DFT results

According to r2SCAN meta-GGA, orthorhombic CaO₅Te₂ [Pbcn, No. 60] has a shear modulus of 21 GPa and a Young's modulus of 55 GPa.